Computed values

DFT-r2SCAN gives ZrPd<sub>2</sub>Zn (Pmmn) a number of electrons in occupied 4d states per Zr atom of 3.1, an occupied Zr 4d band center relative to the Fermi level of -2.68 eV, a number of electrons in occupied 4d states per Pd atom of 9.3, an occupied Pd 4d band center relative to the Fermi level of -3.65 eV, a number of electrons in occupied 3d states per Zn atom of 9.9 and an occupied Zn 3d band center relative to the Fermi level of -7.50 eV.
DFT-r2SCAN gives Sc<sub>2</sub>Mg<sub>2</sub>AgAu<sub>2</sub>Zn (P-4m2) a number of electrons in occupied 3d states per Sc atom of 2.2, an occupied Sc 3d band center relative to the Fermi level of -1.97 eV, a number of electrons in occupied 4d states per Ag atom of 9.8, an occupied Ag 4d band center relative to the Fermi level of -5.38 eV, a number of electrons in occupied 5d states per Au atom of 9.7 and an occupied Au 5d band center relative to the Fermi level of -5.10 eV.
r2SCAN+rVV10 predicts that Au<sub>3</sub>HfTe<sub>4</sub> (P-43m) has a number of electrons in occupied 5p states per Te atom of 4.3 and an occupied Te 5p band center relative to the Fermi level of -2.87 eV.
DFT-r2SCAN predicts that Ti<sub>5</sub>Rh<sub>6</sub>Ga (Immm) has a number of electrons in occupied 4p states per Ga atom of 2.4 and an occupied Ga 4p band center relative to the Fermi level of -3.84 eV.
DFT-r2SCAN predicts that FeRhSn<sub>4</sub> (I422) has a number of electrons in occupied 3d states per Fe atom of 6.8, an occupied Fe 3d band center relative to the Fermi level of -2.73 eV, a number of electrons in occupied 4d states per Rh atom of 8.5, an occupied Rh 4d band center relative to the Fermi level of -3.03 eV, a number of electrons in occupied 5s states per Sn atom of 1.5 and an occupied Sn 5s band center relative to the Fermi level of -7.36 eV.
DFT-r2SCAN predicts that YScCF<sub>2</sub> (P3m1) has a number of electrons in occupied 4d states per Y atom of 1.6, an occupied Y 4d band center relative to the valence band maximum of -3.12 eV, a number of electrons in occupied 3d states per Sc atom of 1.4, an occupied Sc 3d band center relative to the valence band maximum of -2.42 eV, a number of electrons in occupied 2p states per C atom of 3.5 and an occupied C 2p band center relative to the valence band maximum of -0.82 eV.
DFT-r2SCAN predicts that La<sub>2</sub>Ni<sub>3</sub>RuSi<sub>4</sub> (P-4m2) has a number of electrons in occupied 5d states per La atom of 2.4, an occupied La 5d band center relative to the Fermi level of -2.98 eV, a number of electrons in occupied 4f states per La atom of 0.2, an occupied La 4f band center relative to the Fermi level of -2.03 eV, a number of electrons in occupied 3d states per Ni atom of 8.8 and an occupied Ni 3d band center relative to the Fermi level of -2.30 eV.
DFT-r2SCAN gives NiRu<sub>2</sub> (C2/c) a number of electrons in occupied 3d states per Ni atom of 8.7, an occupied Ni 3d band center relative to the Fermi level of -2.15 eV, a number of electrons in occupied 4d states per Ru atom of 7.2 and an occupied Ru 4d band center relative to the Fermi level of -3.32 eV.